First-principles data

crystal, space group, system, method, remark, result
a Si dangling bond (backed by two Si and one O) near the interface of HfO2/SiO2 on Si(001), -, "0.6 Å into the Si from interface 1, the upper (001) face of Si against SiO2, total charge -1, reaction: Si-H + H in a bond of the channel → bare Si + H2", r²SCAN, one path at one site in one model; the bonds that change differ from those named; an end point may not be fully relaxed; the same calculation in HSE06 missed its lab check, "energy of the initial state relative to the neutral dangling bond alone, H2 in the gas and an electron at the conduction edge of Si 1.16 eV; energy of the final state relative to the neutral dangling bond alone, H2 in the gas and an electron at the conduction edge of Si 0.02 eV"
polar orthorhombic (Pca21) HfO2 with Ce on 37.5% of the cation sites, -, "fully relaxed (zero stress), one Hf20Ce12O64 SQS realization, single ferroelectric domain, Voigt axes 1 ∥ long lattice vector and 3 ∥ P counted from fluorite", HSE06, not checked against measurements; the polar phase is strongly distorted; functionals disagree widely, piezoelectric constant e33 0.11 C/m²
IrAl(110) slab with one O atom substituted at the Ir site 0.3 Å below its Al/Ir-terminated surface, -, optimized geometry has O off its nominal site, rev-vdW-DF2, "this method missed its lab check on pure metals; metastable, as the impurity lies lower away from the site", "substitution energy (O taken from gaseous H2O minus H2, Ir returned to solid Ir) 1.22 eV; segregation energy (from the like site 4.4 Å deep, negative if this site is favored) -1.00 eV"
one In atom on defective free-standing monolayer 1H-MoS2 (a single V_S in the upper face) under 4% biaxial tension, -, -, r2SCAN+rVV10, not checked against measurements; assumes that the spin changes freely, barrier to pass through the sheet from where it lands (from above) 4.56 eV; barrier to pass through the sheet from where it lands (from below) 4.21 eV
"4H-polytype SiC, (0001) surface with bilayer steps, remaining dangling bonds terminated by H", -, "reaction SiH4(g) → SiH3* + H* (dissociative adsorption; SiH3 goes to the C atom and H to the Si atom) at an atom of a step's edge and a top atom bonded to it (bare C and bare Si), 2.62 nm² supercell", ωB97M-V//r2SCAN+rVV10, not checked against measurements, adsorption energy before reaction (negative if bound) -0.49 eV; reaction energy (from the separated reactants to the product) -2.80 eV
gallium arsenide, #216, "ordered alloy with B substituting for 1 of 8 Ga atoms, neutral Ga7BAs8 supercell, space group F-43m, (111)[11-2] shear, all other stress components relaxed", r²SCAN, not checked against measurements; earlier instabilities weren't tested, ideal shear strength (first peak of the true stress) 6.52 GPa; engineering shear strain at the peak stress 31.5 %; change in the ideal shear strength from the pure host's 2.5 %
amorphous Ta2O5 with 4.7 OH/nm², -, "reaction O-H* + HfCp2Me2 → O-Hf(C5H5)Me2* + CpH (HfCp2Me2 = bis(cyclopentadienyl)dimethylhafnium), surface cell area 1.27 nm²", HSE06-D3(BJ)//r2SCAN+rVV10, not checked against measurements; one patch of a glass that a learned potential made; the slab has a lower form, "reaction energy (from the separated reactants to the adsorbed products) -1.54 eV; reaction energy (from the separated reactants to the separated products) -0.67 eV; reaction energy (from the separated reactants to the separated products, with the surface annealed) -0.87 eV; desorption energy of the gaseous product 0.87 eV"
conversion of adsorbed Hf(NH2)Cl3 to adsorbed Hf(HCl)(NH)Cl2 on the Hf/N-terminated HfN(100) surface, -, -, rev-vdW-DF2, the program warned about an electronic state, N-H distance in the transition state (breaking bond) 2.61 Å; Cl-H distance in the transition state (forming bond) 1.31 Å; magnitude of the transition state's imaginary frequency (rigid slab) 203 cm-1; net Bader charge on the adsorbate in the transition state -0.68 e; zero-point correction to the forward barrier -0.18 eV
InGaZnO4 in the amorphous phase, -, "Zn atom (bonded to 4 O; 3.28 Å from the defect) at an O vacancy holding two H (charge 0; as two H on metals; the missing O was bonded to 1 Ga and 2 Zn; nearest metals Zn at 1.5 Å, Zn at 2.7 Å, Zn at 2.8 Å, Zn at 3.5 Å and Ga at 3.5 Å)", r²SCAN, "such values missed their lab check; a learned potential made the glass; the structure isn't a minimum in HSE06; includes a lasting rearrangement of the glass; the sign means little, as η is near 1", quadrupole coupling C_Q of ⁶⁷Zn -24.1 MHz; field-gradient asymmetry η 0.96
Ga2O3 in the amorphous phase, -, "Ga atom (bonded to 4 O and 1 H; to 4 O without the defect; 1.96 Å from the defect) at interstitial H (charge -1; as H on metal; nearest metals Ga at 1.6 Å, Ga at 2.0 Å, Ga at 2.7 Å, Ga at 2.8 Å and Ga at 3.2 Å)", r²SCAN, "not checked against measurements; a learned potential made the glass; usually not the lowest form at this charge; without the cell's charged background, about 0.2 eV higher per unit of positive charge; with the core hole its sign may differ", initial-state Ga 1s binding-energy shift (relative to its element's mean in the defect-free film) 0.06 eV; initial-state Ga 1s binding-energy shift (relative to the same atom without the defect) 0.33 eV
CH2C adspecies on the Si termination of Mo5Si3(110), -, -, RPBE//rev-vdW-DF2, the same calculation in rev-vdW-DF2 missed its lab check, formation energy (against CH4(g) and H2(g)) 2.55 eV
gaseous HfBr4, -, name: hafnium tetrabromide, ωB97M-V//ωB97X-D3(BJ), -, change in the cation's energy on relaxing from the neutral's geometry -0.52 eV; change in the anion's energy on relaxing from the neutral's geometry -0.47 eV